{"compound": "In₃Ba₂SrAsSb₂", "space_group": "Amm2", "method": "LDA", "average DOS within approximately ±0.2 eV of the Fermi level [states/eV per atom]": 0.439}
{"compound": "TiTaFeNi", "space_group": "F-43m", "method": "PBEsol", "average DOS within approximately ±0.2 eV of the Fermi level [states/eV per atom]": 1.046, "mean Fermi velocity ⟨v_F⟩ [10⁵ m/s]": 3.130, "DOS spin polarization near E_F [%]": 14.51, "modulus of rigidity (Hill average) [GPa]": 31.97, "Hill-averaged Young's modulus [GPa]": 91.27, "elastic stiffness constant C11 [GPa]": 225.7}
{"compound": "CoPt₅", "space_group": "P4/mmm", "method": "LDA", "average DOS within approximately ±0.2 eV of the Fermi level [states/eV per atom]": 1.487, "DOS spin polarization near E_F [%]": -6.27, "largest local magnetic moment (spin contribution) [Bohr magnetons]": 1.856, "orbital moment of the most magnetic element [Bohr magnetons]": 0.059}
{"compound": "PtAu2InBi", "space_group": "P3m1", "method": "r2SCAN+rVV10", "average DOS within approximately ±0.2 eV of the Fermi level [states/eV per atom]": 0.395}
{"compound": "γ-CuTi-type TiAg", "method": "PBEsol", "average DOS within approximately ±0.2 eV of the Fermi level [states/eV per atom]": 0.477}
{"compound": "A15 Mo3Si", "space_group": "Pm-3n", "system": "-4.5% uniaxial strain along [001], other dimensions held", "method": "PBEsol", "remark": "doubtful", "average DOS within approximately ±0.2 eV of the Fermi level [states/eV per atom]": 0.479}
{"compound": "CoPd3", "space_group": "R-3m", "system": "at 5 GPa", "method": "LDA", "average DOS within approximately ±0.2 eV of the Fermi level [states/eV per atom]": 1.089, "mean Fermi velocity ⟨v_F⟩ [10⁵ m/s]": 3.568, "DOS spin polarization near E_F [%]": -40.57, "largest local magnetic moment (spin contribution) [Bohr magnetons]": 1.964, "orbital moment of the most magnetic element [Bohr magnetons]": 0.114, "expt.": "CoPd3 (phase not stated) at ambient pressure: ordered moment = 2 μB (for Co, neutron diffraction)"}
{"compound": "BaCaZn₂", "space_group": "R3m", "method": "r2SCAN", "average DOS within approximately ±0.2 eV of the Fermi level [states/eV per atom]": 0.855, "mean Fermi velocity ⟨v_F⟩ [10⁵ m/s]": 3.320}